Simulation summary

| crystal | symmetry | method | result |
|---|---|---|---|
| Sr2CoWO6 (strontium cobalt tungstate) | P21/c | r²SCAN+U | mass density 6.83 g/cc; decomposition energy ΔEd (compound minus competing phases) -38 meV per atom |
| Ac2ZrO4I2 | I4/mmm | HSE06 | calculated Eg 3.8 eV |
| RbCaAs | P-6m2 | r²SCAN | mass density 2.86 g/cc; decomposition energy ΔEd (compound minus competing phases) 261 meV per atom; atomization energy per atom 2.68 eV atom⁻¹ |
| MgZn2-type GdOs2 | - | PBE | shear modulus 44.2 GPa; Young's modulus (Y) 124 GPa |
| Ba3Fe4CrO12 | R3 | r²SCAN+U | cell volume per atom 16 Å3/atom |
| c-zirconium(IV) nitride | - | PBE | E_f -1.5 eV atom⁻¹ |
| LiBaP7 | Ama2 | HSE06 | calculated smallest valence-to-conduction band separation at the same k-point 2.33 eV |
| K2GeI6 | P4/mnc | r²SCAN+rVV10 | E_f -0.8 eV atom⁻¹ |